First-principles data

PuRh2 in Fd-3m was studied in DFT-r2SCAN, where its average interband ε₂ between 800 and 2500 nm equals 64.

Within DFT-r2SCAN, In3Sr5 in I4/mcm, tetragonal is found to have an average interband ε₂ between 800 and 2500 nm of 22.

Pt5Co in Cmmm, orthorhombic was studied in DFT-r2SCAN, where its average interband ε₂ between 800 and 2500 nm equals 68.